First-principles data

Crystal  Symmetry  Case  Method  Remark  Formation energy at the VBM for charge state +1 [eV]  Formation energy at the VBM for charge state 0 [eV]
barium tetratitanate (BaTi4O9)  Pmmn, No. 59  F at the O position, crystallographic site 4e at (0.25, 0.6, 0.94), synthesis conditions most favoring the defect  r2SCAN with HSE06 band edges  further charges may be stable  -3.34  0.44